Q: What does r2SCAN, harmonic give for Cu$_4$Nd$_3$Sn$_4$ (Immm)?
A: The ratio of the lowest phonon gap's upper edge to its lower (1 if there is no gap) by r2SCAN is 1, the top of the phonon spectrum by r2SCAN is 202 cm⁻¹, the lowest optical phonon at Γ (negative if imaginary) by r2SCAN is 34 cm⁻¹, the mean frequency of Sn's vibrations by r2SCAN is 125 cm⁻¹, the root-mean-square displacement of Sn along one axis at 298 K by r2SCAN is 0.084 Å and the root-mean-square displacement of Sn along one axis at 0 K by r2SCAN is 0.037 Å.